| Formula | System | Method | Remark | Calculated mean energy of the lowest majority-spin impurity band in the gap above the valence band edge [eV] | Calculated bottom of the lowest-lying majority-spin impurity band within the bandgap, relative to the VBM [eV] | Calculated lowest majority-spin in-gap IB top above the VBM [eV] | Occupancy of the lowest majority-spin impurity band in the band gap [%] | Fraction on Te of the lowest majority-spin impurity band in the gap [%] | Projection onto Te's neighbours of the lowest-lying spin-majority in-gap impurity band [%] |
|---|---|---|---|---|---|---|---|---|---|
| AlN:Te (P63mc, [Te] = 3.0×10²¹ cm⁻³, 6.25% of N sites) | neutral dopants arranged periodically, fixed undoped r2SCAN cell, without spin-orbit interaction | TASK on r2SCAN geometries | not checked against measurements; the structure may be peculiar to so small a cell | 0.27 | -0.11 | 1.38 | 100 | 43 | 8 |